{"compound": "AsScSe2Te", "space_group": "R3m, #160", "method": "r²SCAN+rVV10", "calculated band gap [eV]": 0.4}
{"compound": "indium(III) antimonide (InSb)", "space_group": "Fm-3m, #225", "system": "constrained to the InAs lattice", "expt.": "unstrained InSb (ZnS type, F-43m): band gap 0.17 eV (298 K)", "method": "PBEsol", "calculated band gap [eV]": 0.0}
{"compound": "HfPdTe4", "space_group": "P2/m, #10", "method": "rev-vdW-DF2", "average DOS within approximately ±0.2 eV of the Fermi level [states/eV per atom]": 0.467}
{"compound": "Al8C3Si3", "space_group": "Cm, #8", "system": "(001) in-plane biaxial strain of +1%", "method": "PBE", "unit-cell parameter a [angstrom]": 19.09, "b [angstrom]": 3.188, "lattice parameter c [angstrom]": 7.470, "density ρ [g/cc]": 2.468, "average nearest-neighbour interatomic distance [angstrom]": 2.161, "d_min(C–first shell) [angstrom]": 1.964}
{"compound": "TiTa2Nb2Ru5", "space_group": "P4/mmm, #123", "system": "(001) in-plane biaxial strain of +3%", "method": "PET-MAD-S 1.6 (machine-learned potential)", "strain-induced change in total energy [meV per atom]": 13.32, "average in-plane stress (tensile positive) [GPa]": 4.834}
{"compound": "Mg2ZnO3", "space_group": "P-6m2, #187", "system": "(0001) in-plane biaxial strain of -0.5%", "method": "rigid-ion Morse (force field)", "V/N [Å³/atom]": 11}
{"compound": "ordered In0.8Ga0.2P0.6As0.4", "space_group": "R3m, #160", "method": "PET-OMat-S (machine-learned potential)", "V/N [Å³/atom]": 27}
{"compound": "Zr4Cu4HgGe", "space_group": "Cmmm, #65", "system": "(010) in-plane biaxial strain of +0.5%", "method": "SevenNet-0 (machine-learned potential)", "V/N [Å³/atom]": 17}
{"compound": "cesium bismuth bromide perovskite", "method": "r²SCAN", "electron effective mass m* [m_0]": 0.42}
{"compound": "PbGeO4", "space_group": "Pmn21, #31", "method": "SevenNet-0+D3(BJ) (machine-learned potential)", "bulk modulus B [GPa]": 152}
{"compound": "δ-TiH2", "space_group": "Fm-3m", "method": "LDA", "lowest zone-center optical phonon frequency (negative if imaginary) [cm⁻¹]": 1184}
{"compound": "ScBiFe2O6", "space_group": "R3", "system": "spins alternating (0001) planes", "method": "PBEsol", "remark": "doubtful", "calculated band gap [eV]": 0.8}